* a Si dangling bond (backed by two Ge and one O) with added CH3 near the interface of HfO2/SiO2 on Si0.75Ge0.25(001) strained to Si, 0.4 Å into the Si0.75Ge0.25 from interface 4, the lower (001) face of Si0.75Ge0.25 against SiO2: r2SCAN meta-GGA (remark: one site in one model; the site was built around H, so may be tight; a lower structure may be missing; not checked against measurements) passivation reaction energy (negative if exothermic) exchanging atoms with graphite and H2 molecules (Fermi level at mid-gap of Si0.75Ge0.25) -2.33 eV, passivation reaction energy (negative if exothermic) from CH4, releasing 1/2 H2 (Fermi level at mid-gap of Si0.75Ge0.25) -1.09 eV